Task: estimate the r²SCAN+rVV10 result for tetragonal CeSbS in P4/nmm, tetragonal (face: (0 0 1)).
Answer: surface energy of the lowest termination of (001) 0.83 J/m² and work function of the lowest termination of (001) 4.37 eV

Task: estimate the r²SCAN+rVV10 result for tetragonal Zn<sub>3</sub>BeO<sub>4</sub> in I-42m, tetragonal.
Answer: surface energy of the lowest termination of (001) 2.107 J/m²